Simulation summary

| formula | symmetry | functional | volume [Å³ per atom] |
|---|---|---|---|
| InAl2AsSb2 | P3m1 | DFT (LDA) | 28 |